Crystal; Space group; Case; Theory; Result
tetragonal ThGeO₄(100) surface; I4₁/amd, #141; -; r2SCAN; γ_surf 0.9 J/m²
orthorhombic ZnSiAsP; I2₁2₁2₁, #24; -; r2SCAN; "theoretical density 4.11 g/cm³; formation energy with respect to competing phases 8 meV/atom; atomization energy per atom 3.43 eV atom⁻¹"
tetragonal NiCu₈(301) surface; I4/mmm, #139; no spin; r2SCAN; work function Φ 4.9 eV
La2MoO6; I41/acd; -; r2SCAN+rVV10; "shear modulus of elasticity 50 GPa; Young's modulus of elasticity 131 GPa"
tetragonal Ta₂Cu; I4/mcm, #140; -; r2SCAN; bulk modulus B 213 GPa
Cu3VSe2S2; Cmm2; (110) surface; r2SCAN; ionization potential 4.5 eV
hexagonal Pt₂BiSb(112̄0) surface; P6̄m2, #187; -; r2SCAN; "meta-GGA (r2SCAN) adsorption energy for *H -0.23 eV; meta-GGA (r2SCAN) adsorption energy for *S -0.44 eV; r2SCAN adsorption energy of H relative to that of S 0.21 eV"
NiGa2Te4; P-3m1; -; HSE06; calculated lowest direct bandgap 0.94 eV
rhombohedral La₂OSeF₂; R3̄m, #166; -; r2SCAN; "theoretical density 6.14 g/cm³; formation energy with respect to competing phases 16 meV/atom; atomization energy per atom 6.25 eV atom⁻¹"
tetragonal Li₂MgF₄; P4₁22, #91; -; r2SCAN; "theoretical density 2.71 g/cm³; formation energy with respect to competing phases 17 meV/atom; atomization energy per atom 4.64 eV atom⁻¹"
orthorhombic Sr₃Sn₂O₇; Cmcm, #63; -; r2SCAN+rVV10; magnetic moment 0.0 μ_B/atom
cubic Ti₃Nb₁₃; Pm3̄m, #221; H at an interstitial site (Hᵢ); r2SCAN; "binding energy of a single interstitial H atom 0.59 eV; volume occupied by a single inserted H atom 2.6 Å³; change in total magnetic moment of the cell on adding one H atom -6.29 μ_B"
tetragonal V₈Cr; I4/mmm, #139; -; r2SCAN; bulk modulus B 158 GPa
tetragonal Ta₈Rh; I4/mmm, #139; -; r2SCAN; "theoretical density 16.39 g/cm³; formation energy with respect to competing phases 2 meV/atom; atomization energy per atom 7.84 eV atom⁻¹; N(EF) 0.81 per eV per atom"
In3GaAl8Sb12; P1; (101) surface; r2SCAN; γ_surf 0.6 J/m²
tetragonal Ag₂HgSnTe₄(101) surface; I4̄, #82; -; r2SCAN+rVV10; γ_surf 0.3 J/m²
tetragonal ordered Zr₀.₅Ti₁.₅As(112) surface; I4mm, #107; -; r2SCAN; γ_surf 1.6 J/m²
Ti3Mo2Tc3; Immm; -; r2SCAN; bulk modulus B 226 GPa
SrCo2F6; P-31m; -; r2SCAN+rVV10; "shear modulus of elasticity 24 GPa; Young's modulus of elasticity 65 GPa"
tetragonal LaPd₂Al₂(103) surface; P4/nmm, #129; -; r2SCAN; work function Φ 3.8 eV
orthorhombic K₂CdO₂; Pbcn, #60; -; HSE06; calculated lowest direct bandgap 2.78 eV
tetragonal CrZn₁₅Ge₁₆P₃₂; I4̄, #82; -; HSE06; E_form -0.3 eV atom⁻¹
cubic Ti₆PtSb(312) surface; Pm3̄, #200; -; r2SCAN; γ_surf 2.0 J/m²
trigonal NiAuSn₂(101̄1) surface; P3̄m1, #164; no spin; r2SCAN; work function Φ 4.4 eV